First-principles data

[HSE06 on r2SCAN+rVV10 geometries] unsupported (110) nanosheet comprising 8 cationic layers of orthorhombic Pca21-HfO2, polar axis [001], HF-covered surfaces (1 HF/36 Å² each) (remark: not checked against measurements; sensitive to the arrangement of H): absolute value of the vacuum-level discontinuity across the film = 0.00 eV, Δ(E_vac − E_VBM) relative to the bare film (bulk VBM, mean of the two faces) = 1.50 eV
[r2SCAN on r2SCAN+rVV10 geometries] a free-standing (101) film of 5 cation layers cut from tetragonal (P42/nmc) ZrO2, indexed on a 3.6 × 3.6 × 5.2 Å cell, with 2 × (O replaced by NH) on each face per 45 Å² cell (remark: not checked against measurements; sensitive to the arrangement of H): absolute value of the vacuum-level discontinuity across the film = 0.00 eV